Calculated properties

Ag2Cu (space group I4/mcm, No. 140) was studied in vdW-DF-C09, where its lowest q = 0 optical phonon frequency ν_opt (minus sign if imaginary) equals 63.69 1/cm.

Within DFT-PBEsol, Hf3ZrCN3 (space group Pmmm) is found to have a resistivity ρ at 300 K of 12 μΩ cm.

NiAlGa (space group Amm2, No. 38) (cell parameters taken from NiZnGa) was studied in DFT-PBEsol (remark: without LO-TO splitting), where its highest optical phonon frequency at Γ equals 397 1/cm.

Within DFT-PBEsol, AlSbAs2 (space group Cm, No. 8) is found to have a density of 5.638 g/cc, an average distance from each atom to its closest neighbor of 2.573 Å, a lattice constant a of 7.184 Å, a lattice constant b of 3.806 Å, a unit cell dimension c of 7.123 Å and a β angle of the conventional unit cell of 115.4 degrees.

Within r2SCAN+D3(BJ)-ATM, Li2SrSnTeSe3 (space group Cm, No. 8) (remark: doubtful: it includes the strain energy of another functional's geometry) is found to have a mixing energy relative to Li2SrSnSe4 and Li2SrSnTe4 in the I-42m structure of 10.28 meV per atom.

MgMnSn (space group P4/nmm, No. 129) was studied in PET-OMat-S (machine-learned potential), where its VRH shear modulus G equals 18.43 GPa, its VRH-averaged elastic modulus E equals 47.59 GPa, its elastic stiffness c11 equals 65.31 GPa, its elastic stiffness c12 equals 15.73 GPa, its elastic stiffness c13 equals 23.25 GPa and its elastic stiffness c33 equals 94.09 GPa.

Within DFT-PBEsol, B33 NiTi (biaxial ε∥ = -1.5%, (001) plane) is found to have a density of states within about 0.2 eV of the Fermi energy of 0.713 states/eV per atom, a ⟨vF⟩ of 2.080 10⁵ m/s, a ΔE vs. the undeformed cell of 3.826 meV per atom and a mean in-plane stress (negative in compression) of -3.137 GPa.

Within PET-OMat-S (machine-learned potential), RuIr7 (space group Fm-3m, No. 225) is found to have an atomic volume of 14 Å3/atom.

calcium hexafluoroplumbate(IV) (CaPbF6) (space group Fm-3m, No. 225) was studied in DFT (r2SCAN) (remark: without LO-TO splitting), where its highest optical phonon frequency at Γ equals 580 1/cm.

CdAlSbS (space group R3m) was studied in DFT (r2SCAN), where its electron band mass equals 0.16 m₀.

Within DFT (r2SCAN), CaAuAs (space group Amm2) is found to have a lattice constant a of 4.136 Å, a lattice constant b of 4.367 Å, a unit cell dimension c of 7.554 Å, a density of 7.595 g/cc, an average distance from each atom to its closest neighbor of 2.765 Å and an average distance d_avg from As to the 3 nearest atoms of 2.519 Å.

CsRb3K2As2 (space group P3m1, No. 156) (+2% strain along [0001], no Poisson relaxation) was studied in SevenNet-0 (machine-learned potential), where its lowest q = 0 optical phonon frequency ν_opt (minus sign if imaginary) equals 34.13 1/cm.